Ta_3 cluster on the clean GaAs(110) surface, lowest-energy configuration found, surface reaction allowed by r²SCAN+rVV10 (remark: this method missed its lab check; may include a change of the surface itself; it reacts with the surface, and a lower structure may well be missing) => cluster binding energy per atom vs. separated adatoms on the surface (positive = bound) 1.22 eV, formation energy per atom relative to the bulk metal 1.76 eV, average binding energy per atom of the supported cluster, free-atom reference (positive = bound) 6.54 eV
2-atom Bi nucleus on a Mo(110) substrate, most stable configuration found, no reaction with the surface by RPBE (remark: the same calculation in r2SCAN+rVV10 missed its lab check) => cluster binding energy per atom vs. separated adatoms on the surface (positive = bound) -0.07 eV, detachment energy of one atom to an isolated adatom -0.14 eV, average binding energy per atom of the supported cluster, free-atom reference (positive = bound) 3.68 eV
W3 cluster on a (101)-oriented α-cristobalite SiO2 substrate with an areal density of 4.9 Si-CH3/nm², most stable configuration found, no reaction with the surface by rev-vdW-DF2 (remark: the same calculation in r2SCAN+rVV10 missed its lab check; rests on an intact structure that is metastable against reacting with the surface) => cluster binding energy per atom vs. separated adatoms on the surface (positive = bound) 3.56 eV, detachment energy of one atom to an isolated adatom 5.45 eV, formation energy per atom relative to the bulk metal 4.88 eV, average binding energy per atom of the supported cluster, free-atom reference (positive = bound) 3.86 eV
a 5-atom Al cluster on Ru(0001), with a quarter layer of O in hcp hollows (2×2), lowest form found, unreacted with the surface by PBEsol (remark: the same calculation in r2SCAN+rVV10 missed its lab check; a larger cell may hold a lower, longer shape; rests on an intact structure that is metastable against reacting with the surface) => cluster binding energy per atom vs. separated adatoms on the surface (positive = bound) 0.18 eV, detachment energy of one atom to an isolated adatom 0.25 eV, formation energy per atom relative to the bulk metal -0.47 eV, average binding energy per atom of the supported cluster, free-atom reference (positive = bound) 4.28 eV, splitting energy into 3-atom + 2-atom adsorbed clusters 0.45 eV
a 4-atom Ru cluster on bare θ-TaN(0001), ending in Ta, lowest form found, unreacted with the surface by RPBE (remark: the same calculation in r2SCAN+rVV10 missed its lab check; a larger cell may hold a lower, longer shape) => cluster binding energy per atom vs. separated adatoms on the surface (positive = bound) -0.36 eV, detachment energy of one atom to an isolated adatom -0.51 eV, formation energy per atom relative to the bulk metal -0.19 eV, average binding energy per atom of the supported cluster, free-atom reference (positive = bound) 6.17 eV, splitting energy into 2-atom + 2-atom adsorbed clusters -0.51 eV
a 2-atom Mo cluster on bare MgO(100), lowest form found, unreacted with the surface by HSE06+D3(BJ)//r²SCAN+rVV10 (remark: the same calculation in r2SCAN+rVV10 missed its lab check) => cluster binding energy per atom vs. separated adatoms on the surface (positive = bound) 1.36 eV, detachment energy of one atom to an isolated adatom 2.73 eV, average binding energy per atom of the supported cluster, free-atom reference (positive = bound) 2.21 eV
Ir2/H-Si(111), with one H on every top Si atom, lowest-energy configuration found, surface reaction allowed by PBEsol (remark: the same calculation in r2SCAN+rVV10 missed its lab check; it reacts with the surface, and a lower structure may well be missing) => cluster binding energy per atom vs. separated adatoms on the surface (positive = bound) 0.70 eV, formation energy per atom relative to the bulk metal 1.30 eV, average binding energy per atom of the supported cluster, free-atom reference (positive = bound) 7.07 eV
a 2-atom Rh cluster on Ti(0001), lowest form found, unreacted with the surface by RPBE (remark: the same calculation in r2SCAN+rVV10 missed its lab check; the slab's magnetism may be an artefact) => cluster binding energy per atom vs. separated adatoms on the surface (positive = bound) -0.02 eV, detachment energy of one atom to an isolated adatom -0.04 eV, formation energy per atom relative to the bulk metal -1.15 eV, average binding energy per atom of the supported cluster, free-atom reference (positive = bound) 6.14 eV
2-atom Sb nucleus on a Cu(111) substrate, most stable configuration found, no reaction with the surface by PBEsol (remark: the same calculation in r2SCAN+rVV10 missed its lab check) => cluster binding energy per atom vs. separated adatoms on the surface (positive = bound) 0.18 eV, detachment energy of one atom to an isolated adatom 0.36 eV, average binding energy per atom of the supported cluster, free-atom reference (positive = bound) 3.68 eV
4-atom W nucleus on a Pt(111) substrate, most stable configuration found, no reaction with the surface by PBEsol (remark: the same calculation in r2SCAN+rVV10 missed its lab check) => cluster binding energy per atom vs. separated adatoms on the surface (positive = bound) 0.52 eV, detachment energy of one atom to an isolated adatom 0.86 eV, formation energy per atom relative to the bulk metal 1.56 eV, average binding energy per atom of the supported cluster, free-atom reference (positive = bound) 7.58 eV, splitting energy into 2-atom + 2-atom adsorbed clusters 2.27 eV
Ru_2 cluster on the clean RuAl(110) surface, most stable configuration found, no reaction with the surface by RPBE (remark: the same calculation in r2SCAN+rVV10 missed its lab check) => cluster binding energy per atom vs. separated adatoms on the surface (positive = bound) 0.22 eV, detachment energy of one atom to an isolated adatom 0.44 eV, formation energy per atom relative to the bulk metal 1.20 eV, average binding energy per atom of the supported cluster, free-atom reference (positive = bound) 4.78 eV
Mn_6 cluster on the clean AlN(10-10) surface, most stable configuration found, no reaction with the surface by HSE06+D3(BJ)//r²SCAN+rVV10 (remark: the same calculation in r2SCAN+rVV10 missed its lab check; a larger cell may hold a lower, longer shape; the program warned about an electronic state) => cluster binding energy per atom vs. separated adatoms on the surface (positive = bound) 0.36 eV, average binding energy per atom of the supported cluster, free-atom reference (positive = bound) 2.44 eV, splitting energy into 4-atom + 2-atom adsorbed clusters 0.73 eV
a 4-atom Ir cluster on monolayer WSe2, lowest form found, unreacted with the surface by HSE06+D3(BJ)//r²SCAN+rVV10 (remark: the same calculation in r2SCAN+rVV10 missed its lab check) => cluster binding energy per atom vs. separated adatoms on the surface (positive = bound) 1.33 eV, average binding energy per atom of the supported cluster, free-atom reference (positive = bound) 3.88 eV
3-atom Ru cluster on β-Si3N4(0001) with 6.0 Si-H and 6.0 NH per nm², lowest-energy configuration found, surface reaction allowed by PBEsol (remark: the same calculation in r2SCAN+rVV10 missed its lab check; it reacts with the surface, and a lower structure may well be missing) => cluster binding energy per atom vs. separated adatoms on the surface (positive = bound) 1.79 eV, formation energy per atom relative to the bulk metal 2.77 eV, average binding energy per atom of the supported cluster, free-atom reference (positive = bound) 5.00 eV
a 3-atom Co cluster on bare β-Mo2N(001), lowest form found, unreacted with the surface by RPBE (remark: the same calculation in r2SCAN+rVV10 missed its lab check; rests on an intact structure that is metastable against reacting with the surface; its magnetic state differs between methods) => cluster binding energy per atom vs. separated adatoms on the surface (positive = bound) 0.19 eV, detachment energy of one atom to an isolated adatom 0.60 eV, formation energy per atom relative to the bulk metal 0.97 eV, average binding energy per atom of the supported cluster, free-atom reference (positive = bound) 3.38 eV
Zn_4 cluster on the bare TiN(111) surface with Ti as the outermost layer, most stable configuration found, no reaction with the surface by PBEsol (remark: the same calculation in r2SCAN+rVV10 missed its lab check; a larger cell may hold a lower, longer shape; the slab's magnetism may be an artefact) => cluster binding energy per atom vs. separated adatoms on the surface (positive = bound) 0.17 eV, detachment energy of one atom to an isolated adatom 0.32 eV, formation energy per atom relative to the bulk metal -0.46 eV, average binding energy per atom of the supported cluster, free-atom reference (positive = bound) 2.05 eV, splitting energy into 2-atom + 2-atom adsorbed clusters 0.38 eV